Calculated properties

formula & space group & system & theory & remark & result \\
\hline
amorphous In-Zn oxide (In:Zn = 1:1) & - & H atom (of a hydroxyl; nearest O at 1.020 and 1.58 Å; its O has In at 2.20 Å (which has 6 O), In at 2.22 Å (6 O), In at 2.37 Å (6 O)) at interstitial H (charge -1; as a hydroxyl; nearest metals In at 2.5 Å, In at 2.5 Å, In at 2.7 Å, Zn at 2.8 Å and In at 2.9 Å) & LAK on r2SCAN geometries & such values missed their lab check, which had only other elements; a learned potential made the glass; it may ionize in a larger cell; metals trap two of the electrons, and in HSE06 such forms are almost never as stable as charge +1 & C_Q(²H) 0.148 MHz; electric-field-gradient (EFG) asymmetry η 0.01 \\
oxygen vacancy near the interface of germanium (001) with HfO2 & - & 0.4 Å into the amorphous HfO2 from interface 1, the upper (001) face of Ge against HfO2 & TASK & one site in one model; one charge is only metastable; a nearby site is lower; a lower state of another sort isn't counted; includes a wider rearrangement of the stack; the carrier is trapped on other atoms nearby; a lower structure may be missing; a broken-symmetry spin state; the same calculation in HSE06 missed its lab check & ε(+2/+1) − E_VBM, Ge -0.24 eV \\
gaseous IrCp(NCMe) & - & name: (acetonitrile)(cyclopentadienyl)iridium & binary-encounter-Bethe (BEB) theory on G0W0 levels//ωB97X-D3(BJ) & not checked against measurements & electron-impact ionization rate constant (Maxwellian EEDF, Te = 2 eV) 1.5e-15 m³/s; electron-impact ionization rate constant (Maxwellian EEDF, Te = 3 eV) 9e-15 m³/s; electron-impact ionization rate constant (Maxwellian EEDF, Te = 5 eV) 4.6e-14 m³/s; electron-impact ionization rate constant (Maxwellian EEDF, Te = 10 eV) 2.1e-13 m³/s \\
a-InGaZnO (In:Ga:Zn = 2:1:3) & - & O atom (bonded to 4 In; 2.84 Å from the defect) at an O vacancy holding one H (charge +1; as H on metal; the missing O was bonded to 1 In, 1 Ga and 1 Zn; nearest metals Zn at 1.9 Å, In at 2.2 Å, In at 3.0 Å, Zn at 3.1 Å and Zn at 3.1 Å) & LAK on r2SCAN geometries & such values missed their lab check; a learned potential made the glass; includes a lasting rearrangement of the glass & C_Q (e²qQ/h) of ¹⁷O 2.20 MHz \\
wurtzite GaN & P6_3mc & nitrogen vacancy adjacent to an oxygen-for-nitrogen substitution (V_N–O_N), charge +1, spin 1/2, about Cs symmetry, nucleus: N with 4 Ga at 1.94 to 1.97 Å, 1.96 Å from the atom with the most spin, mean of 2 alike & DD-PBE0 on HSE06 geometries & - & ¹⁴N Fermi contact hyperfine constant 8.45 MHz; nitrogen-14 anisotropic hyperfine parameter (A∥ − a)/2 1.11 MHz; ¹⁴N nuclear quadrupole coupling constant 0.69 MHz; local spin population from Voronoi analysis 0.022 electrons \\
theta-Al2O3 & C2/m & Mg on Al's site next to interstitial H, charge +1, spin 1/2, on the Al site with 6 O at a mean 1.93 Å, about C1 symmetry, nucleus: Mg with 6 O at 1.94 to 2.17 Å, part of the defect, 2.11 Å from the atom with the most spin & PBEsol on HSE06 geometries & HSE06, which gave the structure, may spread the hole too far; the isotropic part lacks core polarization & isotropic hyperfine constant a(²⁵Mg) 1.49 MHz; b(²⁵Mg) = (A∥ − a)/2 -0.13 MHz \\
Ge(100)-(2×1) with 0.5 ML OH and 0.5 ML H, one of each on every dimer, OH on the same side of every dimer in the row & - & recoil ejection of H from the surface, kick along the outward normal to the H atom, which has 1 H-Ge bond to the surface and lies 0.66 Å below the highest atom, 1.28 nm² cell at 0 K, one trajectory after a recoil of 3.303 eV & r2SCAN molecular dynamics & - & net potential-energy increase ΔEp after 2.27 fs 1.02 eV; net potential-energy increase ΔEp after 5.27 fs 2.27 eV; net potential-energy increase ΔEp after 9.77 fs 2.79 eV; net potential-energy increase ΔEp after 16.11 fs 3.01 eV \\
thermal ALD of Co on Co(0001) using Co(CO)3(NO) and (CH3)2NNH2 & - & doses: 10 Pa for 2 s then 100 Pa for 10 s, with 5 s purges & a mean-field microkinetic model on r2SCAN+rVV10//rev-vdW-DF2 (worse than guessing on published processes) & this model missed its lab check; the model has no sink for the precursor's carbon, so any that stays limits growth; no growth of Co, with solid Co3O4 favoured; that may be false, as this functional puts deposition too far uphill & net growth per cycle of cobalt at a deposition temperature of 100 °C 0.00 atoms/nm² \\
gas-phase protolysis NbH3Cp2 + HCOOH → NbH2(HCOO)Cp2 + H2 & - & - & r2SCAN-D4//ωB97X-D3(BJ) & the same calculation in ωB97M-V missed its lab check on transition metals' reaction enthalpies & ΔH of reaction at 298 K -51.5 kJ mol⁻¹ \\
wurtzite AlN co-doped with Mg (8.33% of cation sites) and Ti (8.33% of cation sites) & - & (0001) film at +1% biaxial strain, one quasi-random Al40Mg4Ti4N48 cell, lowest unconstrained path found for polarization reversal in 48 formula units & HSE06 on r2SCAN+rVV10 geometries & - & calculated band gap (at the transition state) 2.92 eV \\
aqueous oxidation of the Ge-Ge bond of GeH3-GeH3 (a cluster model of germanium) by H2O2 with NH3 & - & 3 further explicit waters, etchant at 1 mol/L, its parts already together, one-step oxidation & PBE0-D3(BJ)/SMD//B3LYP-D4 & this method missed its lab check; the change with temperature is unreliable; ωB97M-V's barriers for Ge and SiGe are far above those from measured etch rates & log10 of the per-bond transition state theory rate in s⁻¹ at 80 °C with 1 M preformed etchant complex -8.3 \\
β-Ga2O3 & - & zinc-for-gallium substitution adjacent to a carbon-for-oxygen substitution (Zn_Ga–C_O), in its lowest form at each charge & DD-r2SCAN & the supercell may bias an open shell's anisotropy; not checked against measurements & lowest principal elastic dipole moment at charge 0 (positive sign: defect expands the lattice) 1.9 eV; intermediate eigenvalue of the elastic dipole tensor in charge state 0 (positive for lattice expansion) 7.8 eV; largest principal value of the elastic dipole tensor in charge state 0 (positive for lattice expansion) 15.8 eV \\
Cu & Fm-3m & (100) cleavage through a layer of substitutional Se on Cu sites, 3.92 Se per nm² or 1 per 4 primitive cells of the plane, neutral cell, cut between atomic planes 1.79 Å apart & PBEsol on rescaled r2SCAN geometries & not checked against measurements & Griffith work of fracture after relaxation (both fracture surfaces together) 2.60 J m⁻² \\
a Ga dangling bond (backed by three N) with Si in place of the Ga near the interface of SiO2 on GaN(1-100) & - & 0.6 Å into the GaN from interface 1 & r2SCAN & one site in one model; the same calculation in HSE06 missed its lab check & thermodynamic charge transition level ε(+2/+1) referenced to the GaN valence band maximum 0.95 eV; thermodynamic charge transition level ε(+1/0) referenced to the GaN valence band maximum 2.26 eV \\
gaseous Te(NEtMe)2 & - & name: bis(ethylmethylamido)tellurium & ωB97X-D3(BJ) & - & zero-point vibrational energy (ZPVE) 6.053 eV \\
O vacancy near the Al2O3/As-terminated GaAs(001) interface & - & 4.0 Å into the amorphous Al2O3 from interface 1, the upper As-terminated (001) face of GaAs against Al2O3, at a site bonded to 3 Al & TASK & one site in one model; not converged with the cell's size; a lower structure may be missing; the same calculation in HSE06 missed its lab check & Hubbard U of the defect level, U_eff, with q = +1 as the middle charge state -0.82 eV \\
diamond (C) & - & nickel at a substitutional site (Ni_C), charge +1, spin 1/2, about C2v symmetry, nucleus: C with 4 C at 1.53 to 1.55 Å, 3.84 Å from the atom with the most spin, mean of 4 alike & DD-PBE0 on HSE06 geometries & - & carbon-13 contact hyperfine coupling 11.7 MHz; dipolar ¹³C hyperfine coupling constant T (A∥ = a_iso + 2T) 2.19 MHz; local spin population from Voronoi analysis 0.015 electrons \\
amorphous In-Zn mixed oxide with a molar In-to-Zn ratio of 1:5 & - & O atom (bonded to 4 Zn; 3.31 Å from the defect) at an O vacancy (charge 0; the missing O was bonded to 1 In and 3 Zn; nearest metals In at 2.1 Å, Zn at 2.2 Å, Zn at 2.5 Å, Zn at 2.7 Å and Zn at 3.1 Å) & r2SCAN & such values missed their lab check; a learned potential made the glass; it may ionize in a larger cell; the sign means little, as η is near 1 & C_Q (e²qQ/h) of ¹⁷O -2.59 MHz; electric-field-gradient (EFG) asymmetry η 0.95 \\
amorphous In-Ga mixed oxide with a molar In-to-Ga ratio of 1:2 & - & O atom (bonded to 2 In and 2 Ga at 1.85 to 2.40 Å), defect-free, quenched sample 8 & LAK on r2SCAN geometries & such values missed their lab check; a learned potential made the glass; the sign means little, as η is near 1 & C_Q (e²qQ/h) of ¹⁷O -4.05 MHz \\
reaction Ru(chd)* → Ru(cyclo[CH2CHCHCHCHCH])* + H* on Ru(10-15) precovered with 13.3 O per nm² & - & 1.35 nm² cell, chd: 1,3-cyclohexadiene & RPBE//rev-vdW-DF2 & this method puts whole depositions too far uphill; the layer rearranges into a higher form than its reference, and a lower one may exist; the search may have missed a lower arrangement of the layer & ΔE of reaction with adsorbates at infinite separation 0.96 eV \\
reaction of the HF2⁻ anion with Ti(OH)F2–OTi(OH)3 (model compound for TiO2) that cleaves the Ti–O linkage in water & - & 3 further explicit waters, etchant at 1 mol/L, a path on which the metal first binds the new group & PBE0-D3(BJ)/SMD//B3LYP-D4 & this method missed its lab check; includes the metal's uptake of water; the metal may hold too few waters; forms with a further bridge, which can be much lower, were left out & IM3 free energy (ΔG) measured from the separate reactants at 25 °C with a new group other than water attached to the metal before bond cleavage -35.8 kJ mol⁻¹; Gibbs free energy of the fourth transition state (Ti-O bond cleavage) relative to the separated reactants at 25 °C -11.0 kJ mol⁻¹; relative free energy of the product complex (PC) at 25 °C, with the sum of the isolated reactants set to zero -30.7 kJ mol⁻¹ \\
bare monoclinic HfO2(001) & - & F atom (in C4F4; bonded to C; F-C 1.34 Å; one of 2 alike) of reacted hexafluorobutadiene (split into C4F4 (on Hf and O) and 2 × F (on Hf)), coverage 0.95 per nm² & r2SCAN ΔSCF on r2SCAN+rVV10 geometries & not checked against measurements; the surface is metastable, as it has a lower form; other products may be lower & core-level F 1s binding-energy shift (relative to F bonded to C in gaseous C4F6, a weighted mean over 6 such atoms) -1.57 eV; initial-state part of the F 1s shift (relative to F bonded to C in gaseous C4F6, a weighted mean over 6 such atoms) -0.16 eV; final-state (screening) part of the F 1s shift (relative to F bonded to C in gaseous C4F6, a weighted mean over 6 such atoms) -1.41 eV \\
α-AlF3(01-12) with one added AlF3 unit & - & reaction Al* + 3 F* + iPrOH(g) → AlF2(OiPr)(g) + HF(g) at the added Al atom (originally bonded to 5 F), 1.92 nm² cell & rev-vdW-DF2//r2SCAN+rVV10 & r2SCAN+rVV10 missed its lab check on which materials etch & ΔE_rxn per atom removed (overall reaction) 3.30 eV \\
O vacancy near the interface of SiO2 on polar Al0.25Ga0.75N surfaces & - & 1.1 Å into the amorphous SiO2 from interface 2, the N face, (000-1), of Al0.25Ga0.75N against SiO2, total charge 0, reaction: Si-Si + H2O → Si-OH + H-Si & r2SCAN & one path at one site in one model; the bonds that change differ from those named; an end point may not be fully relaxed; more than one step, with one saddle converged; the reactants have a lower arrangement; not checked against measurements & activation barrier in the forward direction 1.69 eV \\
2H-MoTe2 & - & strontium-for-molybdenum substitution (Sr_Mo) & r2SCAN+rVV10 with HSE06 band edges & - & (-/2-) double acceptor level above the valence band 0.82 eV; (-/2-) double acceptor level below the conduction band 0.37 eV \\
reaction Ti(N(CH3)2)3(Cp)* → Ti(N(CH3)2)3* + (Cp)* on N/Ti-terminated TiN(100) & - & - & rev-vdW-DF2 & this method missed its lab check; the saddle is mainly another motion than the bond's breaking & activation barrier relative to the adsorbed reactant 0.55 eV; apparent activation energy relative to the gas-phase reactant -0.49 eV \\
polar o-ZrO2 co-doped with cation-site Al (6.25%) and anion-site H (3.12%) & - & stress-free, one quasi-random Zr30Al2O62H2 cell, uniform polarization reversal with oxygen crossing the cation planes, through Pbcm & LDA & not checked against measurements & energy barrier for polarization reversal 125.4 meV per formula unit; E_reversed − E_initial (dopants fixed in place) 36.7 meV per formula unit; Ps along c (ΔP/2) 71.7 μC/cm2 \\
a-InGaZnO (In:Ga:Zn = 1:4:1) & - & O atom (bonded to 3 Ga and 1 Zn; to 3 Ga without the defect; 3.20 Å from the defect) at an O vacancy holding two H (charge +2; as one H on metal and a hydroxyl; the missing O was bonded to 1 In, 1 Ga and 1 Zn; nearest metals Ga at 2.1 Å, Zn at 2.2 Å, In at 2.7 Å, Ga at 2.8 Å and Zn at 3.1 Å) & LAK on r2SCAN geometries & such values missed their lab check; a learned potential made the glass & C_Q (e²qQ/h) of ¹⁷O -2.54 MHz \\
amorphous In-Ga mixed oxide with a molar In-to-Ga ratio of 2:1 & - & H atom (neighbours Ga at 1.53 Å (which has 3 O), In at 2.42 Å (5 O); nearest O at 2.45 and 2.56 Å; H at 2.17 Å) at an O vacancy holding two H (charge 0; as two H on metals; the missing O was bonded to 2 In and 2 Ga; nearest metals In at 1.9 Å, Ga at 2.1 Å, In at 2.1 Å, Ga at 2.9 Å and Ga at 3.4 Å) & HSE06 on r2SCAN geometries & such values missed their lab check, which had only other elements; a learned potential made the glass; includes a lasting rearrangement of the glass & C_Q(²H) 0.084 MHz; electric-field-gradient (EFG) asymmetry η 0.09 \\
second intermediate in the aqueous cleavage of the Si-Si bond of SiF3-SiF3 (a cluster model of silicon) by F⁻ & - & 3 further explicit waters, etchant at 1 mol/L, associative path; at this point: adduct & B3LYP-D4/C-PCM & - & length of the Si–Si bond to the leaving group 2.383 Å; Si–O bond distance (new bond) 1.944 Å; angle between the newly formed bond and the leaving-group bond 85 deg \\
an O vacancy with added NH near the interface of amorphous ZrO2 on amorphous Al2O3 & - & 0.1 Å into the amorphous Al2O3 from interface 1 & r2SCAN & one site in one model; the same calculation in HSE06 missed its lab check & +2/0 CTL referenced to the VBM of amorphous ZrO2 0.83 eV \\
6-atom Ni cluster adsorbed on Si(111) whose top Si atoms each carry one CH3 & - & lowest form found, unreacted with the surface & r2SCAN+rVV10 & this method missed its lab check; an atom lies within the surface; may include a change of the surface itself; the lowest form lies wholly beneath the top layer; a much lower form may have been missed; a larger cell may hold a lower, longer shape; the flat form isn't level & per-atom dissociation energy of the supported cluster into isolated adatoms 0.31 eV; E_(N−1) + E1 − EN (adsorbed clusters and isolated adatom) 0.57 eV \\